Simulation summary

* polar orthorhombic (Pca21) ZrO2 with Si on 6.25% of the cation sites, (111) film at +1% biaxial strain, one quasi-random Zr30Si2O64 cell, single domain, axis 1 the long one and 3 along the polarization as counted from fluorite: DFT (LDA) (remark: not checked against measurements) elastic stiffness constant C11 306 GPa, elastic stiffness constant C22 353 GPa, elastic stiffness constant C33 376 GPa, elastic stiffness constant C23 126 GPa, elastic stiffness constant C13 109 GPa, elastic stiffness constant C12 108 GPa
* AbA/CaC/BcB/CbC-stacked 4-layer MoSe2, stacking written from the bottom layer up, anion sites capitalized: rev-vdW-DF2 (remark: not checked against measurements) lattice parameter fixed to that of the isolated monolayer 3.294 Å, areal binding energy per interlayer interface 22.73 meV/Å^2, electrostatic potential difference (vacuum above minus vacuum below) 109.7 mV, vertical 2D polarization (up is positive) 0.971 pC/m
* β-Si3N4 (0001) with surface densities of 6.0 nm⁻² for NH2 and 6.0 nm⁻² for NH, Hf atom (in C6H23HfN6Ti; bonded to 3 N, and to 4 N of the surface) of the adsorbed product of the step Hf-N-H* + Ti(NMe2)4 → Hf-N-Ti(NMe2)3* + HNMe2 (earlier: HfCl4 binds at N-H and loses Cl as HCl, then NH3 replaces the grafted group's Cl with NH2, releasing HCl (three times)), adsorbed at an areal density of 0.67/nm²: r²SCAN+rVV10 (remark: the product may have lower forms) minimum Hf–N bond length 2.02 Å, maximum Hf–N bond length 2.18 Å, min. Hf-N bond length (to surface) 2.19 Å, maximum Hf–N bond distance to the substrate 2.64 Å, height h above the top non-H atom of the adsorbate-free slab 0.7 Å
* gaseous BClBr2, name: dibromochloroborane: PBE0-D3(BJ)//ωB97X-D3(BJ) (remark: not checked against measurements) vertical electron affinity (VEA) 0.27 eV, adiabatic electron affinity EA_ad 0.85 eV, negative-ion vertical detachment energy 1.95 eV
* the reaction SiHF2* → SiF2* + H* on Ru/Si-terminated CsCl-type RuSi(110): rev-vdW-DF2 (remark: this method missed its lab check) intrinsic activation energy of the surface step, from the adsorbed reactant 0.47 eV
* diamond cubic Si, complex formed by Fe at an interstitial site and substitutional B, lowest-energy configuration for each charge state: DFT-HSE06 Fermi level above E_V at which the stable charge state changes between +1 and 0, for a hydrostatic volume change of -1.5% 0.054 eV, Fermi level above E_V at which the stable charge state changes between +1 and 0, for a hydrostatic volume change of +1.5% 0.102 eV, thermodynamic transition level (+1/0) relative to the valence band maximum, uniaxial stress along [110] giving -1% strain, energetically preferred orientation 0.004 eV, thermodynamic transition level (+1/0) relative to the valence band maximum, uniaxial stress along [110] giving +1% strain, energetically preferred orientation 0.055 eV
* isolated Li⁰–V⁰ atom pair, vs. E_cm, classical scattering on the repulsive part of V(r), lowest state found: scalar-relativistic CCSD(T) (remark: not checked against measurements; less sure, as one determinant describes the pair poorly) momentum-transport cross section for collisions at 100 eV 1.55 Å², momentum-transport cross section for collisions at 300 eV 0.741 Å², momentum-transport cross section for collisions at 1000 eV 0.295 Å², momentum-transport cross section for collisions at 3000 eV 0.106 Å²
* hydroxylated m-HfO2(-111) with 2.3 terminal and 2.3 bridging OH groups per nm², band of the O-H stretch of hydrogen-bonded OH bonded to two Hf (the highest in wavenumber of 3 such; one mode per cell) at the reacting site after the step (O)2HfCl2* + H2O → (O)2HfCl(OH)* + HCl (earlier: HfCl4 binds at O-H and loses Cl as HCl, then the grafted group loses Cl as HCl to another O-H), 1.3 nm² supercell: DFT-PBEsol (remark: not checked against measurements; the product may have lower forms) integrated IR absorption intensity per cell, polarised along the surface normal 67 km/mol
* one Pb atom on free-standing monolayer 1H-TaS2 with one Ta vacancy: rev-vdW-DF2 (remark: the same calculation in r2SCAN+rVV10 missed its lab check) E_bind at the most favourable binding site, free-atom reference, positive when bound 4.60 eV, saddle-point energy for passing through, measured from the free-atom limit -3.71 eV, energy at the most stable site relative to bulk Pb -1.46 eV, energy of the penetration transition state referenced to bulk Pb -0.56 eV, energy of the most strongly bound site measured from the adatom state on the pristine sheet -0.82 eV, energy relative to an adatom on the pristine sheet at the transition state for passing through 0.07 eV
* pseudomorphic Rh/TaC(100) with a clean substrate surface: r²SCAN+rVV10 in-plane biaxial strain relative to the film's own bulk fcc (100) (positive = tensile) 17.6 %, in-plane misfit strain with respect to bcc (100) of the same atomic volume (positive in tension) 4.7 %
* Al(CH3)3 adsorbed on the Ru(0001) surface precovered with 13.8 × 10^14 Al atoms/cm², 1.02 nm² surface supercell: RPBE//rev-vdW-DF2 (remark: the same calculation in rev-vdW-DF2 missed its lab check on clean surfaces; an adsorbed state may be short-lived) E_ads (negative if bound) 0.18 eV
* amorphous indium gallium zinc oxide with an atomic ratio of In:Ga:Zn = 1:1:4, In atom (neighbours O at 2.08, 2.09, 2.13, 2.15 and 2.15 Å; nearest metal Zn at 2.88 Å; 4.83 Å from the defect) at an O vacancy (charge +1; the missing O was bonded to 1 In and 2 Zn; nearest metals Zn at 1.6 Å, Zn at 1.7 Å, Zn at 2.7 Å, In at 3.0 Å and In at 3.1 Å): DFT-r2SCAN (remark: not checked against measurements; a learned potential made the glass; it may ionize in a larger cell; this method's Ga and In couplings were 30 to 70% too small in two measured radicals; the isotropic part lacks core polarization; this form is never the stable one in HSE06) ¹¹⁵In isotropic hyperfine coupling constant 60.5 MHz, ¹¹⁵In hyperfine coupling tensor principal component (smallest in magnitude) 59.6 MHz, A_mid(¹¹⁵In) (hyperfine principal value of intermediate magnitude) 59.9 MHz, largest-magnitude principal value of the ¹¹⁵In hyperfine tensor 62.1 MHz
* amorphous silicon oxycarbide with 9% C and no H (modelled as Si42C10O64), one HF molecule: r²SCAN on r²SCAN+rVV10 geometries (remark: not checked against measurements; the glass is a bond-switching model; for the intact gas, which may also react with the glass; in some cells a lower path may be missing, or one of the path's saddles is unconfirmed, so the barrier may be too low) median permeation barrier over 5 cells (highest point on the lowest-barrier path through the glass, relative to the free gas) -0.07 eV, diffusion energy barrier ΔE_diff (top of the easiest pathway through the glass, with the lowest-energy site as zero), median value for 5 cells 0.39 eV
* gas-phase dissociation InMe2(SiH3)⁺ → InMe(SiH3) + CH3⁺: ωB97M-V//ωB97X-D3(BJ) (remark: not checked against measurements) dissociation energy D_0 4.45 eV
* dissociation of adsorbed MoO2Cl2 into adsorbed MoOCl2 and O on O-precovered Mo(110) (6.2 O atoms per nm²), 1.12 nm² surface supercell: rev-vdW-DF2 (remark: this method missed its lab check on clean surfaces' barriers; the layer rearranges into a higher form than its reference, and a lower one may exist; an adsorbed state may be short-lived) reverse activation barrier from the separately adsorbed products 0.62 eV
* OH⁻ formation from TaO(OH)2 by gas-phase DEA with loss of neutral TaO(OH): CCSD(T)//ωB97X-D3(BJ) (remark: not checked against measurements) thermodynamic threshold energy at 0 K 3.69 eV
* alpha-quartz SiO2, complex formed by Si-site P and O-site C, charge +1, spin 1, about C1 symmetry, nucleus: Si with 3 O at 1.60 to 1.61 Å and 1 C at 1.82 Å, 1.82 Å from the atom with the most spin: PBEsol on HSE06 geometries site spin magnetisation (Voronoi-cell integration) 0.022 electrons
* near-interface V_O, SiO2 on the polar faces of GaN, 3.0 Å into the amorphous SiO2 from interface 1, the Ga face, (0001), of GaN against SiO2, total charge 0, reaction: Si-Si + H2 → Si-H + H-Si: HISS + transition-state theory with a kT/h prefactor (remark: one path at one site in one model; may include a change elsewhere in the stack; not checked against measurements) lg(k_f/s⁻¹), ZPE-corrected, at 125 °C -24.0, lg(k_f/s⁻¹), ZPE-corrected, at 400 °C -8.7, log10 of the reverse-reaction rate per second with zero-point vibrational energy correction, 125 °C -24.8, log10 of the reverse-reaction rate per second with zero-point vibrational energy correction, 400 °C -9.2
* gas-phase dissociative electron attachment e⁻ + GaMeI → GaI⁻ + CH3: r²SCAN-D4//ωB97X-D3(BJ) (remark: not checked against measurements) thermodynamic threshold energy at 0 K 0.34 eV
* polar orthorhombic (Pca21) ZrO2 with Y on 6.25% of the cation sites and Nb on 6.25% of the cation sites, stress-free, one quasi-random Zr28Y2Nb2O64 cell, uniform polarization reversal with oxygen crossing the cation planes, through Pbcm: DFT-PBEsol (remark: the same calculation in r2SCAN+rVV10 missed its lab check; real films switch at far lower fields) E_c,int from the path's maximum slope, forward direction 14.3 MV/cm, backward intrinsic coercive field (maximum-slope estimate from the switching path) 14.3 MV/cm
* gas-phase ion-pair formation e⁻ + Me2SO2 → CH3SO2CH2⁺ (rearranged) + H⁻ + e⁻, parent molecule: dimethyl sulfone: B2GP-PLYP-D3(BJ)//ωB97X-D3(BJ) (remark: not checked against measurements) thermodynamic threshold energy at 0 K 11.33 eV
* Ag (space group Fm-3m), free-standing 1.06 nm diameter [100] nanowire, 21 atoms per repeat, 300 K, current along the wire: RPBE on rescaled r²SCAN geometries (remark: not checked against measurements) ballistic Landauer conductance at μ − E_F = -0.2 eV 8.92 G₀, ballistic Landauer conductance at μ − E_F = -0.1 eV 9.88 G₀, ballistic Landauer conductance at μ − E_F = +0.1 eV 7.82 G₀, ballistic Landauer conductance at μ − E_F = +0.2 eV 7.26 G₀
* isolated H⁰–Se⁰ atom pair, lowest state identified, spin-unrestricted SCF: scalar-relativistic r²SCAN net unpaired electron count at an internuclear distance of 0.25 Å 1, net unpaired electron count at an internuclear distance of 0.3 Å 1, net unpaired electron count at an internuclear distance of 0.35 Å 1, net unpaired electron count at an internuclear distance of 0.4 Å 1, net unpaired electron count at an internuclear distance of 0.45 Å 1, net unpaired electron count at an internuclear distance of 0.5 Å 1
* tungstenite (WS2) (space group P63/mmc, #194), W-site Sb, using elemental reference phases for the atomic chemical potentials: rev-vdW-DF2 with HSE06 band edges (remark: not checked against measurements) defect formation enthalpy with the Fermi energy at midgap 5.22 eV, equilibrium charge state for a mid-gap Fermi level -1 e